Simulation summary

## α-quartz SiO2(0001) with 9.7 geminal silanols per nm², etch step (*O)SiF3 + H2(g) → *OH + SiHF3(g) (H2 breaking the last Si-O back bond; once the site has reacted with 1 HF), 1.44 nm² cell
r²SCAN+rVV10 results
barrier ZPE correction (referenced to the adsorbed initial state): 0.09 eV
change in zero-point energy from the separated reactants to the transition state: 0.15 eV
zero-point contribution to the adsorption energy of the reactant: 0.06 eV
zero-point contribution to ΔE_rxn from separated reactants to separated products: 0.20 eV

## amorphous InGaZnO4, O atom (bonded to 2 In and 1 Zn; 3.94 Å from the defect) at an O vacancy (charge +2; the missing O was bonded to 2 In and 1 Zn; nearest metals In at 1.9 Å, In at 2.3 Å, Zn at 2.4 Å, Ga at 3.4 Å and Ga at 3.5 Å)
HSE06 on r²SCAN geometries results
remark: such values missed their lab check; a learned potential made the glass; includes a lasting rearrangement of the glass
¹⁷O quadrupolar coupling constant C_Q: 4.09 MHz

## (110)-oriented silicon terminated with one hydrogen per topmost surface atom, reaction Si-H* + SiCl4 → Si-SiCl3* + HCl, 1.25 nm² supercell, gas pressure 10 Pa
transition-state theory on HSE06-D3(BJ)//r²SCAN+rVV10 results
remark: r2SCAN+rVV10 missed its lab check on sticking probabilities; with estimated vibrations
log10 of the net rate per site in s⁻¹ at 150 °C, ignoring competing reactions: -28.1
log10 of the net rate per site in s⁻¹ at 250 °C, ignoring competing reactions: -22.7
log10 of the net rate per site in s⁻¹ at 350 °C, ignoring competing reactions: -19.0
log10 of the net rate per site in s⁻¹ at 450 °C, ignoring competing reactions: -16.3

## Ta at the Σ13 (510) symmetric tilt grain boundary about [001] in bcc Mo, on a Mo site at a distance of 3.5 Å from the grain boundary plane, 1 solute atom per 0.76 nm² of boundary
r²SCAN results
remark: this method missed its lab check
E_seg relative to a substitutional site in bulk Mo (negative if bound): 0.03 eV